NH2NH adsorbed on Ru(0001) precovered with 1.9 chd per nm², 1.59 nm² cell, chd: 1,3-cyclohexadiene; r²SCAN+rVV10//rev-vdW-DF2 (remark: the same calculation in rev-vdW-DF2 missed its lab check on clean surfaces; the clean surface's cell may differ in width); ΔE_ads relative to the clean surface (positive = weaker adsorption): 0.41 eV
NH₃* on (CH₃)₃CN-precovered Mo(110), 2.9 (CH₃)₃CN nm⁻², 1.75 nm² cell; rev-vdW-DF2 (remark: this method missed its lab check on clean surfaces; the clean surface's cell may differ in width); ΔE_ads relative to the clean surface (positive = weaker adsorption): 0.31 eV
atomic H adsorbed on Rh(111) precovered with 2.5 acac per nm², 1.57 nm² cell, acac: acetylacetonate; RPBE//rev-vdW-DF2 (remark: the same calculation in rev-vdW-DF2 missed its lab check on clean surfaces; the clean surface's cell may differ in width); ΔE_ads relative to the clean surface (positive = weaker adsorption): 0.05 eV